Simulation summary

amorphous SiO₂ with 4.1 OH/nm², band of the bend of OH bonded to Si (mixed with the Si-O stretch of OH bonded to Si; the 2nd highest in wavenumber of 4 such; one mode per cell) at the reacting site after the step O-H* + O-MoCl4* → (O)2MoCl3* + HCl (earlier: MoCl5 binds at O-H and loses Cl as HCl), cell covering 1.5 square nanometres by rev-vdW-DF2 (remark: such values missed their lab check in r2SCAN+rVV10; one small patch, and a learned potential made the glass; the product may have lower forms) → harmonic wavenumber 881 cm-1
diamond cubic Si in Fd-3m, Ge on Si's site next to interstitial C, charge +1, Cs symmetry, local vibrational mode: the highest of 2 by PBEsol at r2SCAN's lattice → harmonic wavenumber (64-site cell, one k-point) 839 cm-1